Within a learned potential, harmonic, on a structure that the potential relaxed and DFT didn't, NbLi$_{5}$H$_{2}$Si$_{2}$O$_{10}$ in Pmm2, no. 25 is found to have a wavenumber of the lowest-lying q = 0 optical phonon computed with an ML potential (negative for an unstable mode) of -107 cm-1, an ω$_{max}$(Γ) (MLIP, no LO-TO splitting) of 3385 cm-1, a MLIP-predicted frequency of the softest cell-doubling mode (negative for an unstable mode) of -112 cm-1, a wavenumber of the largest imaginary mode from a machine-learned force field (written as negative, 0 if absent) of -112 cm-1 and an upper limit of the phonon spectrum predicted by an ML potential of 3416 cm-1.
Within BEEF-vdW, InCa$_{3}$As$_{3}$ in Cm, no. 8 is found to have a net spin moment of 0.00 μB per atom.
ZrHfN$_{2}$Se in P$\bar{6}$m2, no. 187 (temperature: 300, mass of: Hf, mass: 91.2) was studied in Boltzmann equation in r²SCAN, with Hf's mass set to 91.2, where its share of κ$_{lat}$ due to interband phonon tunnelling at 300 K (r2SCAN, Boltzmann equation, mass substitution on one element) equals 4 %, its four-phonon scattering fraction for heat-carrying modes at 300 K from the Boltzmann transport equation with r2SCAN and an altered atomic mass for one element equals 5 % and its mean free path above which phonons carry half of the heat at 300 K (Boltzmann transport equation, r²SCAN, altered mass for one element) equals 39.3 nm.
Within r²SCAN, A-lanthanum oxide is found to have a m*$_{DOS}$,e of 2.92 m_e, an electron effective mass in the lightest direction of 1.22 m_e, a maximum directional electron effective mass of 2.12 m_e, a splitting between the lowest and next conduction bands at the conduction band minimum of 1.03 eV, a hole DOS mass of 9.85 m_e and a smallest principal effective mass of holes of 1.29 m_e.
MnS2 in Pnnm was studied in r²SCAN+rVV10, where its heat of formation equals -0.71 eV atom⁻¹. In experiments on MnS2 (hauerite, Pa-3), the formation enthalpy is -223.8 kJ/mol (298 K).
Within HSE, Li5Sc2TaO8 in C2 is found to have a heat of formation of -2.85 eV atom⁻¹.
Sn$_{4}$TlBa in P6/mmm, no. 191 was studied in GGA-PBEsol, where its minimum eigenvalue of the electron-phonon resistivity tensor ρ$_{e}$-ph at 300 K equals 21.30 μΩ-cm, its electrical resistivity anisotropy ratio (max/min) equals 2.35, its Ziman resistivity ρ$_{e}$-ph at T = 77 K equals 6.00 μΩ-cm, its phonon-limited temperature coefficient of resistivity α (300 K) equals 0.34 % per K, its electron mean free time in the Drude model at 300 K equals 5.8 fs and its unscreened plasma energy ħω_p calculated with the PBEsol functional equals 5.67 eV.
Ga$_{4}$MgYb in P$\bar{6}$m2, no. 187 was studied in isotropic Eliashberg theory in PBEsol, where its superconducting T$_{c}$ within the isotropic approximation to Eliashberg theory equals 0.0 K.